Calculated properties

Within r2SCAN+rVV10, the etch step (*O)3Si(OH) + HF(g) + NH3(g) → (*O)2SiF(OH) + *OH + NH3(g) (HF breaking the Si-O back bond, with NH3 as the proton's relay) on amorphous SiO2 surface with 4.1 OH nm⁻² (at a site where one Si atom starts bonded to O at 1.59, O at 1.61, O at 1.64, O at 1.65 Å, 1.45 nm² cell) (remark: a proton is already shared or passed in the adsorbed state; one patch of a glass that a learned potential made; one site of one small amorphous model; the surface is metastable, as it has a lower form) is found to have a zero-point-energy correction to the reactant co-adsorption energy before reaction of 0.16 eV.